First-principles data

GaAs (gallium arsenide) in No. 216, Al substituting for Ga at the As core of a 90° Shockley partial, Burgers vector 1/6⟨112⟩, line along ⟨110⟩, glide plane (111), core structure: glide set, with the double-period reconstruction, one defect per 16.0 Å of line by r²SCAN (remark: this method missed its lab check in Si) => Eb to the dislocation (Eb > 0 attractive), EF − E_VBM = 0.2 eV 0.02 eV, Eb to the dislocation (Eb > 0 attractive), EF − E_VBM = 0.82 eV 0.53 eV